Simulation summary

Q: What does DFT (r2SCAN) give for Lu+Nb co-substituted ZrO₂ with the tetragonal P42/nmc structure (cation-site fractions: 3.12% Lu, 3.12% Nb) (fully relaxed, single Zr₃₀LuNbO₆₄ SQS) (remark: not checked against measurements)?
A: The shortest axis of the pseudocubic unit cell is 5.093 Å, the middle pseudocubic lattice parameter is 5.096 Å and the long-axis lattice parameter of the pseudocubic cell is 5.230 Å.

Q: What does DFT (r2SCAN) give for C-doped antipolar orthorhombic Pbca HfO₂ with 3.12% of the cation sites occupied by C (fully relaxed, single Hf₃₁CO₆₄ SQS) (remark: not checked against measurements)?
A: The shortest axis of the pseudocubic unit cell is 5.016 Å, the middle pseudocubic lattice parameter is 5.067 Å and the long-axis lattice parameter of the pseudocubic cell is 5.228 Å.

Q: What does r2SCAN+rVV10 give for monoclinic HfO₂, space group P21/c, with Ce substituted on 6.25% of the cation sublattice (0% biaxial strain relative to the polar phase's (111) plane, lowest-energy orientation for this phase, one Hf₃₀Ce₂O₆₄ SQS cell) (remark: not checked against measurements; the monoclinic phase is strongly distorted)?
A: The shortest axis of the pseudocubic unit cell is 5.067 Å, the middle pseudocubic lattice parameter is 5.184 Å and the long-axis lattice parameter of the pseudocubic cell is 5.402 Å.

Q: What does DFT (r2SCAN) give for Sc-doped antipolar orthorhombic Pbca Hf₀.₅Zr₀.₅O₂ with 6.25% Sc on the cation sites and 1.56% charge-compensating O vacancies on the O sites (+3% biaxial strain relative to the polar phase's (111) plane, lowest-energy orientation for this phase, one Hf₁₅Zr₁₅Sc₂O₆₃ SQS cell) (remark: not checked against measurements)?
A: The shortest axis of the pseudocubic unit cell is 5.101 Å, the middle pseudocubic lattice parameter is 5.155 Å and the long-axis lattice parameter of the pseudocubic cell is 5.299 Å.

Q: What does DFT-PBEsol give for monoclinic (P21/c) HfO2 with Gd on 6.25% of the cation sites and compensating vacancies on 1.56% of the O sites (clamped to the polar phase's (111) plane at +2% biaxial strain, in its own lowest orientation, one quasi-random Hf30Gd2O63 cell) (remark: not checked against measurements)?
A: The shortest axis of the pseudocubic unit cell is 4.965 Å, the middle pseudocubic lattice parameter is 5.123 Å and the long-axis lattice parameter of the pseudocubic cell is 5.311 Å.

Q: What does DFT-PBEsol give for ZrO₂:Y (Pca2₁, 6.25% cation-site substitution, 1.56% of O sites vacant for charge balance) (-1% biaxial strain relative to the polar phase's (001) plane, lowest-energy orientation for this phase, one Zr₃₀Y₂O₆₃ SQS cell) (remark: not checked against measurements)?
A: The shortest axis of the pseudocubic unit cell is 5.015 Å, the middle pseudocubic lattice parameter is 5.134 Å and the long-axis lattice parameter of the pseudocubic cell is 5.213 Å.

Q: What does DFT-PBEsol give for antipolar o-Hf₀.₅Zr₀.₅O₂ (Pbca) containing 6.25% Ga and 6.25% Sc on a cation basis plus compensating V_O on 3.12% of the O sublattice (fully relaxed, single Hf₁₄Zr₁₄Ga₂Sc₂O₆₂ SQS) (remark: not checked against measurements)?
A: The shortest axis of the pseudocubic unit cell is 5.015 Å, the middle pseudocubic lattice parameter is 5.052 Å and the long-axis lattice parameter of the pseudocubic cell is 5.189 Å.

Q: What does DFT-PBEsol give for antipolar orthorhombic (Pbca) ZrO2 (clamped to the polar phase's (111) plane at +2% biaxial strain, in its own lowest orientation) (remark: not checked against measurements)?
A: The shortest axis of the pseudocubic unit cell is 5.075 Å, the middle pseudocubic lattice parameter is 5.108 Å and the long-axis lattice parameter of the pseudocubic cell is 5.293 Å.

Task: estimate the DFT (LDA) result for Sn-doped tetragonal ZrO₂ (P42/nmc) with 12.5% of the cation sites substituted (fully relaxed, single Zr₂₈Sn₄O₆₄ SQS) (remark: not checked against measurements).
Answer: shortest axis of the pseudocubic unit cell 5.036 Å, middle pseudocubic lattice parameter 5.039 Å and long-axis lattice parameter of the pseudocubic cell 5.151 Å

Task: estimate the DFT (LDA) result for Mg-doped antipolar orthorhombic Pbca Hf₀.₅Zr₀.₅O₂ with 3.12% Mg on the cation sites and 1.56% charge-compensating O vacancies on the O sites (+3% biaxial strain relative to the polar phase's (111) plane, lowest-energy orientation for this phase, one Zr₁₆Hf₁₅MgO₆₃ SQS cell) (remark: not checked against measurements).
Answer: shortest axis of the pseudocubic unit cell 5.047 Å, middle pseudocubic lattice parameter 5.077 Å and long-axis lattice parameter of the pseudocubic cell 5.259 Å

Q: What does DFT-PBEsol give for Ba-doped monoclinic Hf₀.₅Zr₀.₅O₂ (P21/c) with Ba on 3.12% of cation sites and charge-compensating vacancies on 1.56% of O sites (-1% biaxial strain relative to the polar phase's (001) plane, lowest-energy orientation for this phase, one Zr₁₆Hf₁₅BaO₆₃ SQS cell) (remark: not checked against measurements)?
A: The shortest axis of the pseudocubic unit cell is 4.987 Å, the middle pseudocubic lattice parameter is 5.210 Å and the long-axis lattice parameter of the pseudocubic cell is 5.322 Å.

Q: What does DFT (r2SCAN) give for HfO₂ with the monoclinic P21/c crystal structure (lattice-matched to the polar phase's (111) plane under +2% biaxial strain, in its own preferred orientation by energy) (remark: not checked against measurements)?
A: The shortest axis of the pseudocubic unit cell is 4.946 Å, the middle pseudocubic lattice parameter is 5.114 Å and the long-axis lattice parameter of the pseudocubic cell is 5.310 Å.

Q: What does DFT (r2SCAN) give for monoclinic (P21/c) Hf0.5Zr0.5O2 with La on 12.5% of the cation sites, Ti on 6.25% of the cation sites and compensating vacancies on 3.12% of the O sites (stress-free, one quasi-random Hf13Zr13La4Ti2O62 cell) (remark: not checked against measurements)?
A: The shortest axis of the pseudocubic unit cell is 5.183 Å, the middle pseudocubic lattice parameter is 5.219 Å and the long-axis lattice parameter of the pseudocubic cell is 5.365 Å.

Q: What does DFT-PBEsol give for Ga-doped monoclinic HfO₂ (P21/c) with Ga on 18.8% of cation sites and charge-compensating vacancies on 4.69% of O sites (fully relaxed, single Hf₂₆Ga₆O₆₁ SQS) (remark: not checked against measurements)?
A: The shortest axis of the pseudocubic unit cell is 5.090 Å, the middle pseudocubic lattice parameter is 5.105 Å and the long-axis lattice parameter of the pseudocubic cell is 5.268 Å.

Task: estimate the DFT (LDA) result for monoclinic HfO₂, space group P21/c, with Ti substituted on 12.5% of the cation sublattice (+2% biaxial strain relative to the polar phase's (111) plane, lowest-energy orientation for this phase, one Hf₂₈Ti₄O₆₄ SQS cell) (remark: not checked against measurements).
Answer: shortest axis of the pseudocubic unit cell 4.848 Å, middle pseudocubic lattice parameter 5.018 Å and long-axis lattice parameter of the pseudocubic cell 5.226 Å

Task: estimate the hybrid DFT (HSE06) result for tetragonal (P42/nmc) HfO2 with Sm on 18.8% of the cation sites and compensating vacancies on 4.69% of the O sites (stress-free, one quasi-random Hf26Sm6O61 cell) (remark: not checked against measurements; the tetragonal cell is distorted, and is tetragonal only on average; nearer to cubic than to tetragonal).
Answer: shortest axis of the pseudocubic unit cell 5.150 Å, middle pseudocubic lattice parameter 5.160 Å and long-axis lattice parameter of the pseudocubic cell 5.175 Å